DFT results

r²SCAN on HSE06 geometries predicts that B on Ge's site next to S on Ge's site in diamond-cubic Ge (Fd-3m) (at the measured lattice, charge 0, spin 1/2, about Cs symmetry, nucleus: Ge with 4 Ge at 2.44 to 2.45 Å, 3.94 Å from the atom with the most spin, mean of 2 alike) (remark: the isotropic part lacks core polarization) has a ⁷³Ge Fermi contact hyperfine interaction of -16.9 MHz and a ⁷³Ge anisotropic hf coupling A_aniso (A∥ = A_iso + 2A_aniso) of -1.30 MHz.